When a Zn atom (bonded to 4 O at 1.93 to 2.06 Å) in amorphous In-Zn oxide (In:Zn = 1:1) (defect-free, quenched sample 2) is calculated with r2SCAN with semicore states (remark: such values missed their lab check; a learned potential made the glass), the quadrupole coupling C_Q of ⁶⁷Zn is 17.0 MHz.
We ran LAK on r2SCAN geometries on a Zn atom (bonded to 5 O at 1.95 to 2.30 Å) in underdense amorphous InGaZnO4 of density 5.53 g/cm³ (quenched sample no. 7, free of defects) (remark: such values missed their lab check; a learned potential made the glass) and found that its quadrupole coupling C_Q of ⁶⁷Zn is 25.3 MHz.